sX-LDA gives AsP$_5$ (#8) a calculated minimum vertical band gap of 0.546 eV and a reciprocal of the direction-averaged inverse hole effective mass of 0.393 m_e.
HISS predicts that Ca$_2$H$_3$Br (10$\bar{1}$0) (#164) (thickness t = 10.0 Å) has a calculated minimum vertical band gap of 2.941 eV.